When the (001) facet of OsSbS (#14) (thickness t = 5.8 Å) is calculated with HSE, the work function is 4.86 eV.

When a neutral C vacancy (next to 1 Si and 3 W) in WSiC2 (P3m1) (36-atom cell, from the pure elements) is calculated with GGA-PBEsol, the formation energy is 0.22 eV.